DFT results

Ti3VTe6 (space group R-3) by v2-sregTM => net moment 0.4 μB per atom